Calculated properties

LDA run on PrIrPt (Imma), ε_[100] = -3%, uniaxial finished: D(E) averaged from about 0.2 eV below to about 0.2 eV above E_F = 3.239 states/eV per atom, spin polarisation in the vicinity of the Fermi level = 76.21 %, maximum atom-resolved spin moment = 1.927 Bohr magnetons
HSE06 run on Hf3ZrCN3 (Pmm2) (remark: doubtful: the k-mesh, or the interpolation on it, may be too coarse) finished: D(E) averaged from about 0.2 eV below to about 0.2 eV above E_F = 0.240 states/eV per atom
PBEsol run on ZrTa3B4 (Pmm2) finished: D(E) averaged from about 0.2 eV below to about 0.2 eV above E_F = 0.226 states/eV per atom, polycrystalline shear modulus in the Voigt-Reuss-Hill approximation = 201.0 GPa, Young's modulus (Voigt–Reuss–Hill average) = 482.0 GPa, Poisson's ratio (Voigt–Reuss–Hill average) = 0.199, isotropic aggregate V_P = 6.636 km s⁻¹, transverse sound velocity v_t of the polycrystalline aggregate = 4.069 km s⁻¹
HSEsol+SOC run on Ca2Au2PSb (P3m1), at 2 gigapascals finished: D(E) averaged from about 0.2 eV below to about 0.2 eV above E_F = 0.023 states/eV per atom
PBEsol run on triiron silicide (Fm-3m), ε_[110] = -3.6%, uniaxial finished: D(E) averaged from about 0.2 eV below to about 0.2 eV above E_F = 0.974 states/eV per atom, mean Fermi speed = 1.958 10⁵ m/s, spin polarisation in the vicinity of the Fermi level = 24.36 %, maximum atom-resolved spin moment = 2.444 Bohr magnetons, strain energy per atom = 13.48 meV atom⁻¹, uniaxial stress σ (positive in tension) = -10.65 GPa [measured: unstrained Fe3Si (Cu2MnAl type, Fm-3m): ordered moment = 2.15 μB (for Fe, Fe II site)]
HISS run on TaW3Nb2 (Cmm2), using the TaW3Mo2 cell parameters finished: D(E) averaged from about 0.2 eV below to about 0.2 eV above E_F = 0.571 states/eV per atom
PBEsol run on BaPdCuAl (R3m) finished: D(E) averaged from about 0.2 eV below to about 0.2 eV above E_F = 0.593 states/eV per atom, mean Fermi speed = 4.970 10⁵ m/s, single-crystal elastic constant C11 = 114.7 GPa, single-crystal elastic constant C12 = 58.50 GPa, single-crystal elastic constant C13 = 23.89 GPa, single-crystal elastic constant C33 = 79.33 GPa
r2SCAN+rVV10 run on Rh2PtInB (P4/mmm) (remark: doubtful: the average over energy may be far from the value at the Fermi level itself, and can even change the other way) finished: D(E) averaged from about 0.2 eV below to about 0.2 eV above E_F = 0.155 states/eV per atom
r2SCAN+rVV10 run on Sc2InC (R3m) finished: D(E) averaged from about 0.2 eV below to about 0.2 eV above E_F = 0.411 states/eV per atom, mean Fermi speed = 3.855 10⁵ m/s
PBEsol run on Zr5TaIr2 (P-4m2) finished: D(E) averaged from about 0.2 eV below to about 0.2 eV above E_F = 1.088 states/eV per atom
r2SCAN-L run on Au3PS4 (P-43m) finished: D(E) averaged from about 0.2 eV below to about 0.2 eV above E_F = 0.100 states/eV per atom
HSE06+D3(BJ) run on TiPt2S2Se4 (P3m1), -1.5% biaxial strain in the (0001) plane, other dimensions held finished: D(E) averaged from about 0.2 eV below to about 0.2 eV above E_F = 0.144 states/eV per atom, strain energy per atom = 6.383 meV atom⁻¹, mean biaxial stress (tension positive) = -3.665 GPa
r2SCAN run on ScRh2Cu (P4/mmm) finished: D(E) averaged from about 0.2 eV below to about 0.2 eV above E_F = 1.176 states/eV per atom, mean Fermi speed = 2.897 10⁵ m/s, Drude ħω_p (rms average over x, y and z) = 4.957 eV, ω_p (basal plane) = 5.188 eV, c-axis Drude plasma frequency = 4.460 eV, bulk resistivity × MFP, directional mean = 7.271 10⁻¹⁶ Ω m²
PBEsol run on Ti4SiC2Sb (P-6m2) finished: D(E) averaged from about 0.2 eV below to about 0.2 eV above E_F = 0.489 states/eV per atom
vdW-DF-cx run on Ta2NbIn (P4/mmm), using the Zr2NbIn cell parameters finished: D(E) averaged from about 0.2 eV below to about 0.2 eV above E_F = 0.577 states/eV per atom
WC run on YHfAl (P4/nmm) finished: D(E) averaged from about 0.2 eV below to about 0.2 eV above E_F = 1.078 states/eV per atom